Q: What does r2SCAN meta-GGA give for Zr3Ti2NbN6 [P3m1, #156]?
A: The electronic density of states near the Fermi level (within about 0.4 eV) is 0.384 states/eV per atom.

Task: estimate the DFT (PBEsol) result for Fr2AlSb2 [C2/c, #15] (remark: doubtful: it relaxed to a cell whose proportions differ from the given one's by over 8%).
Answer: electronic density of states near the Fermi level (within about 0.4 eV) 0.760 states/eV per atom

Q: What does DFT (PBEsol) give for Zr3In4 [P4/mbm, #127]?
A: The electronic density of states near the Fermi level (within about 0.4 eV) is 0.711 states/eV per atom.

Q: What does HSE06 hybrid DFT give for a neutral vacancy on the W sublattice (VW) in Ti2WAl [Fm-3m, #225] (32-atom cell) (remark: doubtful: the average over energy may be far from the value at the Fermi level itself, and can even change the other way)?
A: The electronic density of states near the Fermi level (within about 0.4 eV) is 0.509 states/eV per atom.

Task: estimate the r²SCAN-L result for YZrSb [I4/mmm, #139].
Answer: electronic density of states near the Fermi level (within about 0.4 eV) 0.961 states/eV per atom

Task: estimate the r²SCAN-L result for HfPd14Ag [P4/mmm, #123].
Answer: electronic density of states near the Fermi level (within about 0.4 eV) 1.107 states/eV per atom

Task: estimate the HSE06 hybrid DFT result for La2Pd4ZnAl3 [C222] (remark: doubtful: it relaxed to a cell whose proportions differ from the given one's by over 8%).
Answer: electronic density of states near the Fermi level (within about 0.4 eV) 0.457 states/eV per atom

Task: estimate the r2SCAN meta-GGA result for MgScPd5Pt [I2_12_12_1, #24].
Answer: electronic density of states near the Fermi level (within about 0.4 eV) 0.796 states/eV per atom and enthalpy of mixing ΔH_mix from the P4/mmm end members MgScPd6 and MgScPt6 -2.537 meV per atom

Task: estimate the HSE06 hybrid DFT result for Ru substituting for Rh in Y2Ir3Rh [R-3m] (1 in 4).
Answer: electronic density of states near the Fermi level (within about 0.4 eV) 0.557 states/eV per atom

Task: estimate the rev-vdW-DF2 result for TaMo3SeS5Te2 [Cm, #8].
Answer: electronic density of states near the Fermi level (within about 0.4 eV) 0.321 states/eV per atom

Q: What does HISS give for a neutral vacancy on the Rh sublattice (VRh) in La2Rh3Au [R-3m, #166] (24-atom cell)?
A: The electronic density of states near the Fermi level (within about 0.4 eV) is 0.499 states/eV per atom.

Task: estimate the r2SCAN meta-GGA result for neutral C at an interstitial site (C(i)) in Ru2Co3NiAl6 [Pmmm, #47] (24-atom cell).
Answer: electronic density of states near the Fermi level (within about 0.4 eV) 0.310 states/eV per atom, electron spin polarization in an energy window around EF 23.30 %, total spin magnetic moment of the cell 3.525 μ_B and highest spin moment of any atom 0.845 μ_B